Simulation summary

Within r²SCAN on r²SCAN+rVV10 geometries, 2H-WSe₂ (space group P63/mmc) with Ru replacing 4.17% of the W atoms (6.7×10²⁰ cm⁻³) (no SOC, bulk layered, periodic neutral dopants at the undoped r2SCAN+rVV10 lattice constants, mm2 site) (remark: not checked against measurements; another form is close in energy, and other methods may prefer it) is found to have a center of the conduction-band Ru d level relative to the valence band edge of 1.35 eV, a conduction-band Ru d-level bottom (VBM set to zero) of 1.09 eV, a Ru d-level top in the CB (relative to VBM) of 1.50 eV, a fractional occupation of the Ru d level in the conduction band of 0.0 % and a Ru contribution to the Ru d-derived level in the conduction band of 32 %.